Simulation summary

N4TiV2Zr in No. 47
functional: DFT (PBEsol)
V/N: 10 Å³/atom

Cd3MgSTe3 in P3m1
functional: DFT (PBEsol)
hole effective mass (harmonic mean over directions): 0.221 m0
Hill-averaged shear modulus GH: 13.01 GPa
Hill-averaged Young's modulus: 35.42 GPa
single-crystal elastic constant C11: 60.81 GPa
single-crystal elastic constant C12: 34.93 GPa

GaO in Immm, at 8 GPa
functional: DFT (r2SCAN)
V/N: 13 Å³/atom

Hf3Zn in No. 221
functional: DFT (PBEsol)
remark: without LO-TO splitting
top zone-centre optical mode: 158 1/cm

Ba3SSe2 in Immm
functional: DFT (r2SCAN)
formation energy per atom: -2.4 eV atom⁻¹

Ga2N4ScY in No. 123, lattice fixed to that of YScIn2N4
functional: vdW-DF3-opt1
calculated E_gap: 0.0 eV

AlGaTe3 in No. 9, -1% equibiaxial strain in (100)
functional: PET-OMat-S (machine-learned potential)
frequency of the lowest Γ-point optical mode (negative values denote imaginary frequencies): 35.47 1/cm

Al2AsP in P-4m2
functional: DFT (LDA)
V/N: 21 Å³/atom

Cd2MgSeTe2 in No. 44
functional: DFT (PBEsol)
bulk modulus K: 42 GPa

In2LaNiSi in No. 44
functional: MACE-MPA-0 (machine-learned potential)
formation energy per atom: -0.3 eV atom⁻¹

Zr3NiO in Cmcm
functional: DFT (r2SCAN)
lattice parameter a: 3.335 Å
b: 10.95 Å
c-axis length: 8.786 Å
calculated density: 7.215 g/cm^3
average nearest-neighbour interatomic distance: 2.366 Å
avg. distance from O to its 6 NNs: 2.297 Å

F6LiNaZr in No. 149
functional: AM05
remark: doubtful
electron effective mass: 5.88 m0